rutile GeO2 (P42/mnm), Y on Ge's site, in its lowest form at each charge by HSEsol (remark: the supercell may bias an open shell's anisotropy; not checked against measurements) => lowest principal value of the elastic dipole (positive if it expands the crystal) (charge 0) 19.9 eV, middle principal value of the elastic dipole (positive if it expands the crystal) (charge 0) 28.4 eV, highest principal value of the elastic dipole (positive if it expands the crystal) (charge 0) 35.4 eV
a free-standing (-101) film of 8 cation layers cut from monoclinic (P21/c) ZrO2, with 2 × (O replaced by 2 F) on each face per 35 Å² cell by r²SCAN+rVV10 (remark: not checked against measurements) => surface energy (mean of both faces, relative to the crystal and free HF and H2O at 0 K) -0.42 J/m2, energy relative to the bulk monoclinic (P21/c) phase and free HF and H2O at 0 K -115.0 meV per cation, energy change from the bare film (per O replaced by 2 F, taking up HF and giving off H2O, negative if favorable) -2.286 eV, magnitude of the difference between its faces' vacuum levels 0.00 eV, change in ionisation energy from the bare film (from the bulk band edge, mean of both faces) 1.89 eV
oxygen interstitial defect in a-In-Zn-O, In/Zn = 1/2, site geometry at q = 0: peroxide, O(1)–In 2.23, 2.32 Å, O(2)–In 2.19, 2.29, 2.41 Å by HSE06 (relaxed in HSE06) (remark: a learned potential made the glass; not checked against measurements, and a related check on crystals missed; one site in one model) => effective correlation energy U -0.66 eV
the 180° domain wall on (110) in polar orthorhombic (Pca21) Hf0.5Zr0.5O2, with the tetragonal pattern kept and the polar layers in register, cations ordered in planes that alternate along c by r²SCAN+rVV10 (remark: not checked against measurements; the cell's two walls differ) => wall energy 342.6 mJ/m², barrier for the whole wall to move one step (with oxygen staying in its cation tetrahedron) 69.9 mJ/m²
Ru (P6_3/mmc), Nb_Ru at the unstable stacking fault along the 1/3[-12-10] slip path on (10-10) by r2SCAN (remark: not checked against measurements; the reference site may not be converged) => segregation energy (on the site nearest the fault plane, negative if bound) -0.589 eV
InAl7N8 (Cm), O incorporated on the N sublattice (O_N), an ordered alloy, on the 4b site with 3 Al + 1 In neighbours at a mean 1.92 Å, with chemical potentials relative to the elements of -3.47 eV for O and -0.2 eV for N by r²SCAN with HSE06 band edges (remark: not checked against measurements) => formation energy with Fermi level at valence band top (charge +1) -1.74 eV, formation energy with Fermi level at valence band top (charge -1) 6.87 eV, formation energy with Fermi level in mid gap 0.53 eV
W2CoB2 (Immm) by PBEsol + Boltzmann transport (remark: the same calculation in r2SCAN missed its lab check) => phonon-limited resistivity at 295 K (along a) 17.2 μΩ cm, phonon-limited resistivity at 295 K (along b) 13.2 μΩ cm, phonon-limited resistivity at 295 K (along c) 23.2 μΩ cm, phonon-limited resistivity at 295 K (averaged over directions) 16.9 μΩ cm
self-supporting (101)-cut sheet of tetragonal anatase (I41/amd) TiO2 made up of 4 layers of cations, 2×1 cell, with 2 × (O replaced by 2 F) on each face per 39 Å² cell by one-shot HSE06 on r²SCAN+rVV10 orbitals and geometries (remark: not checked against measurements; one-shot gaps come out too wide in this compound; the k-mesh can miss a band edge) => electron affinity (from the bulk band edge, mean of both faces) 6.18 eV
reaction SiCl* + H* → HCl* + Si* on Si-terminated CoSi2(111) by r²SCAN+rVV10//rev-vdW-DF2 (remark: not checked against measurements) => reaction energy (each species adsorbed separately) 1.76 eV
α-cristobalite SiO2(101) with 4.9 single silanols per nm², etch step (*CH2)2(*O)SiF + HF(g) + HF(g) → (*CH2)(*O)SiF2 + *CH3 + HF(g) (HF breaking the Si-C back bond, with a second HF as the proton's relay; CH2 in place of two of the site's O neighbours), 1.63 nm² cell by transition-state theory on rev-vdW-DF2//r²SCAN+rVV10 (remark: r2SCAN+rVV10 missed its lab check on barriers) => log10 of the rate constant of crossing the barrier in s⁻¹ (from the adsorbed state, 25 °C) -27.7, log10 of the rate constant of crossing the barrier in s⁻¹ (from the adsorbed state, 250 °C) -10.6, log10 of the rate constant of crossing the barrier in s⁻¹ (from the adsorbed state, 600 °C) -1.5
gaseous ZnMe2(OMe2), name: (dimethyl ether)dimethylzinc by ωB97X-D3(BJ) => zero-point energy 4.158 eV
Si-O bond cleavage in Si(OH)3-OH by HF2⁻ in aqueous solution, 1 further explicit water, etchant at 1 mol/L, associative path by LC-ωPBE-D3(BJ)/SMD//B3LYP-D4 (remark: this method missed its lab check; the change with temperature is unreliable; with so few waters the separated reactants lie too high, so the etchant seems too reactive) => log10 of the Eyring rate per bond in s⁻¹ (80 °C, 1 mol/L of etchant) 5.0
SiFCH3/TiSi2(021) adsorption system (C49 phase, Si outermost layer, axes ordered a < c < b) by r²SCAN+rVV10//rev-vdW-DF2 (remark: the same calculation in rev-vdW-DF2 missed its lab check) => formation energy (against CH4(g), SiH4(g), HF(g) and H2(g)) -1.76 eV
glassy phosphosilicate network of composition Si32P4O74 with 0.125 P atoms per Si, one Xe atom, most stable site in a single supercell, center 3.23 Å from the nearest unperturbed host atom, shortest guest–host distance d(Xe–O) = 3.30 Å, static by r²SCAN+rVV10 (remark: the glass is a bond-switching model) => Bader charge of Xe 0.04 e, largest displacement of an atom of the glass 0.12 Å, strain energy of the glass 0.04 eV
ZnO, F at an interstitial site (F_i) by r²SCAN with HSE06 band edges + a polaron self-interaction correction (remark: a lower state may be missing) => zero phonon line (electron capture at charge 0) 1.63 eV, relaxation energy (electron capture at charge 0) 1.00 eV, mean phonon energy (electron capture at charge 0) 42 meV, classical barrier to nonradiative capture (electron capture at charge 0) 0.10 eV, emission width at 300 K (electron capture at charge 0) 0.59 eV
the gas-phase dissociative electron attachment e⁻ + tBuF → CH3CF(CH2)CH3 + H⁻, parent molecule: tert-butyl fluoride by CCSD(T)//ωB97X-D3(BJ) (remark: not checked against measurements) => thermochemical threshold energy at 0 K 3.67 eV